Within DFT (r2SCAN), sulfur impurity at the (10-12)[1-210] symmetric tilt boundary in hexagonal close-packed ruthenium (solute coverage of one atom per 0.69 nm²) (remark: this method missed its lab check) is found to have a solute segregation energy to the lowest-energy site from a substitutional site in bulk Ru (negative if bound) of -1.46 eV.